| formula | symmetry | case | method | remark | result |
|---|---|---|---|---|---|
| rhombohedral BaTiO3 | R3m | H on O's site | r²SCAN | this charge state isn't settled | shortest H–Ti bond length, q = 0 2.07 Å; off-center distance of the H dopant, charge state 0 0.01 Å |
| cubic TiSrO3 | Pm-3m | substitutional hydrogen impurity at the oxygen site | HSE06 | - | shortest H–Ti bond length, q = +1 2.07 Å; off-center distance of the H dopant, charge state +1 0.01 Å |